Formula & Symmetry & Case & Method & Result \\
\hline
orthorhombic WSSe & Pmma & sheet, 1L & r2SCAN+D3(BJ) & mean distance to the nearest neighbour 2.444 Å; height between the outermost atoms 3.363 Å; lattice constant a 3.235 Å; lattice constant b 5.598 Å \\
LaSbO4 & C2/c & (001) surface, 10.2 Å film & HSE06 hybrid DFT & mean distance to the nearest neighbour 2.021 Å; distance between the film's outermost nuclei 9.534 Å; shortest distance between two atoms 1.888 Å \\